Simulation summary

monoclinic MoReTaP3 (#8) was studied in PET-MAD-S 1.6 (machine-learned potential), where its shear modulus (VRH average) equals 114.0 GPa, its Young's modulus E in the Hill approximation equals 289.5 GPa, its polycrystalline Poisson's ratio ν (Hill average) equals 0.269, its longitudinal wave speed c_L in a polycrystal equals 5.867 km/s, its polycrystalline transverse sound velocity equals 3.296 km/s and its Debye temperature from elastic constants equals 446.2 K.
tetragonal Ni5CoPtFe (#123) was studied in DFT (r2SCAN), where its mean atomic volume equals 11.4 Å³/atom.
Within DFT-PBEsol, monoclinic PbSnGe3Si3 (#6) ((001) biaxial strain, ε_∥ = +2%, ε_⊥ = 0) (remark: without LO-TO splitting) is found to have a maximum zone-center phonon frequency (no LO-TO splitting) of 366 cm^-1.
In experiments on unstrained HfSiO4 (amorphous), the band gap is 6.0 eV. zircon-type hafnium orthosilicate (biaxial ε_∥ = +1.5%, (001) plane) was studied in hybrid DFT (HSE06), where its calculated band-gap energy equals 7.02 eV.
Within r2SCAN+D4, RbKCdTe2 (I-4m2) is found to have an E_f of -0.81 eV atom⁻¹.
Within DFT (r2SCAN), orthorhombic NBT (NaBiTi2O6) (#44) (remark: doubtful) is found to have an avg. NN distance r_NN of 1.981 Å.
Within DFT (r2SCAN), hexagonal AlReB4 (#191) (remark: without LO-TO splitting) is found to have a maximum zone-center phonon frequency (no LO-TO splitting) of 859 cm^-1.
Within TASK, trigonal IrPbAgH6 (#156) is found to have an electron effective mass of 0.65 m₀.
CsNaPdH2 (I4mm) (+1.5% biaxial strain in the (001) plane, other dimensions held) was studied in DFT (r2SCAN) (remark: without LO-TO splitting), where its maximum zone-center phonon frequency (no LO-TO splitting) equals 1752 cm^-1.
orthorhombic Ni6Zr2HfMg3 (#71) was studied in mBEEF, where its mean density of states in a window of roughly ±0.4 eV centred on E_F equals 0.694 states/eV per atom.
Within SevenNet-0 (machine-learned potential), tetragonal AgPtRhNb (#119) is found to have a stiffness matrix element C44 of 61.20 GPa, a polycrystalline Poisson's ratio ν (Hill average) of 0.416, a longitudinal wave speed c_L in a polycrystal of 4.470 km/s, a polycrystalline transverse sound velocity of 1.695 km/s and a Debye temperature from elastic constants of 226.8 K.
Within DFT (r2SCAN), monoclinic Ga6Sb3Se2S (#12) is found to have a K_0 of 65 GPa.